Calculated properties

## TaN [P-62m], Rh on Ta's site, the lowest of the inequivalent sites
PBEsol on r2SCAN geometries results
remark: not checked against measurements; may not be converged with the cell's size
solution energy (against bulk Rh and bulk Ta): 3.36 eV

## AlRh [Pm-3m, no. 221], one He atom captured by the Rh monovacancy, He neighbors: 8 Al + 6 Rh, incl. vacancy formation energy, μ(He) from He(g), μ(Rh) from elemental Rh
PBEsol on rescaled r2SCAN geometries results
remark: not checked against measurements
solution energy (without zero-point energy): 3.29 eV
solution energy (with zero-point energy from r2SCAN): 3.39 eV

## AuAl2 [Fm-3m], S trapped at a vacancy of Au, S next to 8 Al, including the vacancy's formation, S taken from H2S with release of H2, removed Au referred to the pure element
PBEsol on rescaled r2SCAN geometries results
remark: not checked against measurements
solution energy (without zero-point energy): 1.59 eV
solution energy (with zero-point energy from r2SCAN): 1.48 eV

## additional tin atom in the amorphous Si4O5N2 matrix, total charge +2, EF halfway between the band edges, sample mean over cells with the metal at each cell's lowest-energy site
DD-PBE0 on r2SCAN geometries results
remark: not checked against measurements; a learned potential made the glass
solution energy (against a free Sn atom): -1.14 eV

## TiC [Fm-3m, no. 225], cadmium-on-carbon substitution
RPBE on r2SCAN geometries results
remark: not checked against measurements
solution energy (against bulk Cd and diamond): 5.48 eV

## an extra Mo atom in amorphous SrTiO3, charge +4, Fermi level at mid-gap, mean over cells' lowest sites
DFT-r2SCAN results
remark: not checked against measurements; a learned potential made the glass
solution energy (against bulk Mo): -0.91 eV
solution energy (against a free Mo atom): -6.53 eV

## TiRu [Pm-3m, no. 221], lithium-on-titanium substitution
RPBE on r2SCAN geometries results
remark: not checked against measurements; may not be converged with the cell's size
solution energy (against bulk Li and bulk Ti): 1.41 eV

## ZrSi2 [Cmcm, no. 63], tungsten-on-silicon substitution, most stable of the symmetry-inequivalent sites, chemical-potential limits from the pure elements or the onset of spontaneous vacancies, other compounds neglected
optB86b-vdW on r2SCAN geometries results
remark: not checked against measurements
solution energy (Zr-rich, W from bulk W): 1.41 eV
solution energy (Si-rich, W from bulk W): 2.41 eV

## Mo2C [Pbcn, no. 60], zinc-on-carbon substitution, rich limits from the elemental reference phases or the onset of spontaneous vacancy formation, neglecting secondary compound phases
optB86b-vdW on r2SCAN geometries results
remark: not checked against measurements
solution energy (Mo-rich, Zn from bulk Zn): 4.28 eV
solution energy (C-rich, Zn from bulk Zn): 4.84 eV

## IrO2 [P4_2/mnm, no. 136], calcium-on-iridium substitution
RPBE on r2SCAN geometries results
remark: not checked against measurements
solution energy (against bulk Ca and bulk Ir): -3.64 eV

## Ni2Si [Pnma], B trapped at a vacancy of Si, B next to 9 Ni, including the vacancy's formation, B taken from α-rhombohedral B, removed Si referred to the pure element
PBEsol on rescaled r2SCAN geometries results
remark: not checked against measurements
solution energy (without zero-point energy): 1.40 eV

## Ti2CN [I41/amd], interstitial Cd, an ordered alloy
DFT-r2SCAN results
remark: not checked against measurements; it pushes an atom of N off its site
solution energy (against bulk Cd): 12.07 eV

## NiSi2 [Fm-3m, no. 225], platinum-on-nickel substitution
optB86b-vdW on r2SCAN geometries results
remark: not checked against measurements
solution energy (against bulk Pt and bulk Ni): 0.07 eV

## Pd2Si [P-62m, no. 189], silver-on-palladium substitution, most stable of the symmetry-inequivalent sites
PBEsol on r2SCAN geometries results
remark: not checked against measurements
solution energy (against bulk Ag and bulk Pd): 0.96 eV

## W [Pm-3n], Ag on W's site, the lowest of the inequivalent sites
optB86b-vdW on r2SCAN geometries results
remark: not checked against measurements
solution energy (against bulk Ag): 2.04 eV

## excess Ge atom dissolved in OSG (SiCOH) with 1 methyl : 3 Si, total charge +2, EF halfway between the band edges, sample mean over cells with the metal at each cell's lowest-energy site
HSE06 on r2SCAN geometries results
remark: not checked against measurements; the glass is a bond-switching model
solution energy (against a free Ge atom): 0.33 eV

## borosilicate glass with four B to 15 Si (modelled as Si30B8O72), one H2O molecule, at one cell's lowest site, centred 2.14 Å from the nearest atom of the undisturbed glass, closest contact O to B 1.79 Å
PBE0-D3(BJ) on r2SCAN+rVV10 geometries results
remark: not checked against measurements; the glass is a bond-switching model
solution energy (from the free gas, negative if bound): -0.46 eV

## TaSi2 [P6_222, no. 180], antimony-on-tantalum substitution
PBEsol on r2SCAN geometries results
remark: not checked against measurements
solution energy (against bulk Sb and bulk Ta): 5.73 eV

## IrSi [Pnma, no. 62], vanadium-on-iridium substitution
PBEsol on r2SCAN geometries results
remark: not checked against measurements
solution energy (against bulk V and bulk Ir): 0.74 eV

## additional silver atom in the amorphous Si3N4 matrix, total charge +2, EF halfway between the band edges, sample mean over cells with the metal at each cell's lowest-energy site
DFT-r2SCAN results
remark: not checked against measurements; a learned potential made the glass; charge or spin leaves the guest in some cells; the guest binds to a flaw of the glass in some cells
solution energy (against bulk Ag): 3.68 eV
solution energy (against a free Ag atom): 0.81 eV

## NbB2 [P6/mmm, no. 191], one H atom captured by the B monovacancy, H neighboring 1 B, incl. B vacancy formation, μ_H from H2(g), μ_B from pure B
PBEsol on rescaled r2SCAN geometries results
remark: not checked against measurements; the real crystal is probably full of vacancies, unlike this ideal one
solution energy (without zero-point energy): 0.94 eV
solution energy (with zero-point energy from r2SCAN): 1.02 eV

## Al [Fm-3m, no. 225], beryllium at a substitutional site
DFT-r2SCAN results
remark: not checked against measurements
solution energy (against bulk Be): 0.67 eV

## PtAl2 [Fm-3m], I trapped at a vacancy of Pt, I next to 8 Al, including the vacancy's formation, I taken from HI with release of H2, removed Pt referred to the pure element
DFT-r2SCAN results
remark: not checked against measurements
solution energy (without zero-point energy): 3.50 eV
solution energy (with zero-point energy): 3.51 eV

## RhSi [Pnma, no. 62], iridium in an interstitial position
DFT-r2SCAN results
remark: not checked against measurements; it pushes an atom of Rh off its site
solution energy (against bulk Ir): 2.88 eV